Computed values

crystal & symmetry & theory & elastic Debye temperature θ_D [K] \\
\hline
monoclinic ordered Sc0.25In0.5Al0.25N & No. 8 & PBEsol & 451.8 \\